First-principles data

HSE06 run on monoclinic zirconium(IV) oxide, pair made of a Cl substitutional on O and a Ta substitutional on Zr, charge 0, spin 1, on the O site with 3 Zr at a mean 2.09 Å, about C1 symmetry, nucleus: Zr with 7 O at 2.05 to 2.28 Å, 3.19 Å from the atom with the most spin (remark: hardly checked against measurements for such a metal; the isotropic part is numerically unsure by about 3 MHz; the isotropic part lacks core polarization) finished: ⁹¹Zr principal hyperfine coupling constant of smallest magnitude = 2.12 MHz, A(⁹¹Zr) principal value (middle in magnitude) = 4.48 MHz, ⁹¹Zr principal hyperfine coupling constant of largest magnitude = 5.74 MHz